Computed values

## Mg2ZnSn5O8 (space group Pmm2), Li substituting for Mg (site 2 of 2), 1 in 4
vdW-DF2 results
remark: doubtful: it includes the strain energy of another functional's geometry
substitution energy: 1.88 eV